r2SCAN+U predicts that Sr2TaMoO6 [P21/c] has a magnitude of ms(Mo) with SOC of 1.67 μB.
r²SCAN gives NaCa₂HgF₈ [Pmmm] a magnitude of ms(Hg) with SOC of 0.28 μB.
r2SCAN+U gives Ag₂MnAuCl₈ [P-1] a magnitude of ms(Mn) with SOC of 3.85 μB and a total ms (with SOC) of 4.00 μB per formula unit.
r²SCAN gives Co₂Ni₅Pt₂ [C2/m] a magnitude of ms(Co) with SOC of 2.11 μB, a magnitude of ms(Ni) with SOC of 0.85 μB, a magnitude of ms(Pt) with SOC of 0.34 μB and a total ms (with SOC) of 8.51 μB per formula unit.